| Formula | Symmetry | System | Method | Average nearest-neighbor outward relaxation at the defect site [Å] | Largest atomic shift in the host crystal [Å] |
|---|---|---|---|---|---|
| Pd₃Co₃Fe₂ | P4̄m2, #115 | neutral V_Pd defect (next to 4 Co, 4 Fe and 4 Pd), calculated in a cell of 32 atoms | r2SCAN | -0.035 | 0.156 |
| Ni₄Ca₃Si₄ | I4̄3m, #217 | neutral V_Si defect, calculated in a cell of 33 atoms | r2SCAN | 0.284 | 0.552 |